DFT results

HSE06 predicts that a substitutional sulfur atom next to a substitutional tellurium atom in diamond cubic silicon (most stable configuration of each charge state) has a (+1/0) charge transition level above the VBM of 1.07 eV, a ∂(ε(+1/0) − E$_{VBM}$)/∂P of -12 meV/GPa and a d(E$_{C}$ − E$_{T}$)/dp, +1/0 level of -6 meV/GPa.
DD-r²SCAN gives a substitutional gold impurity at the gallium site in zinc-blende gallium phosphide (space group F$\bar{4}$3m) (most stable configuration of each charge state) (remark: not checked against measurements) a (-1/-2) charge transition level above the VBM of 1.06 eV, a ∂(ε(-1/-2) − E$_{VBM}$)/∂P of 6 meV/GPa and a d(E$_{C}$ − E$_{T}$)/dp, -1/-2 level of -24 meV/GPa.
r²SCAN with HSE06 band edges predicts that Ni on Zn's site in MgZn7Se8 (space group F-43m) (an ordered alloy, on the 24g site with 4 Se neighbours at a mean 2.46 Å) (remark: less sure for a partly filled d or f shell; the host's gap may be too narrow; this method missed its lab check) has a (+1/0) charge transition level above the VBM of 0.33 eV, a (+1/0) charge transition level below the CBM of 2.16 eV, a (0/-1) charge transition level above the VBM of 1.90 eV and a (0/-1) charge transition level below the CBM of 0.59 eV.
DD-RSH-CAM predicts that a substitutional magnesium impurity at the lanthanum site in hexagonal lanthanum oxide (space group P$\bar{3}$m1) (remark: r2SCAN misplaces the host's 4f levels; the host's gap may be too wide; this method missed its lab check) has a (+2/+1) charge transition level above the VBM of 1.51 eV, a (+2/+1) charge transition level below the CBM of 4.72 eV, a (+1/-1) charge transition level above the VBM of 2.09 eV and a (+1/-1) charge transition level below the CBM of 4.14 eV.
r2SCAN gives Ca on Al's site next to a vacancy of Al in α-Al2O3 (space group R-3c) (in its lowest form at each charge) (remark: not checked against measurements) a (-2/-3) charge transition level above the VBM of 1.33 eV, a ∂(ε(-2/-3) − E$_{VBM}$)/∂P of 11 meV/GPa and a d(E$_{C}$ − E$_{T}$)/dp, -2/-3 level of 38 meV/GPa.
DD-r²SCAN predicts that Sc on Hf's site next to Si on Hf's site in HfO2 (space group Pca21) (in its lowest form at each charge) (remark: the pair may not be bound; not checked against measurements) has a (-2/-3) charge transition level above the VBM of 5.95 eV, a ∂(ε(-2/-3) − E$_{VBM}$)/∂P of 36 meV/GPa and a d(E$_{C}$ − E$_{T}$)/dp, -2/-3 level of -25 meV/GPa.
r²SCAN+rVV10 + spin-orbit coupling gives substitutional Pb on the W site in freestanding 2H-WSe$_{2}$ monolayer (remark: such values missed their lab check) a (+1/0) charge transition level above the VBM of -0.15 eV, a (+1/0) charge transition level below the CBM of 1.56 eV, a charge-state transition energy E(+1/0) on the absolute vacuum scale of -5.24 eV, a (0/-1) charge transition level above the VBM of 0.70 eV, a (0/-1) charge transition level below the CBM of 0.71 eV and a charge-state transition energy E(0/-1) on the absolute vacuum scale of -4.39 eV.
DD-r²SCAN predicts that As on Si's site next to a vacancy of Si in 4H-SiC (space group P63mc) (on the quasi-cubic site of Si and the quasi-cubic site of Si, net spin 2 μB at charge -1 and 1 μB at charge -2) (remark: the spin is unsure) has a (-1/-2) charge transition level above the VBM of 2.49 eV and a (-1/-2) charge transition level below the CBM of 1.01 eV.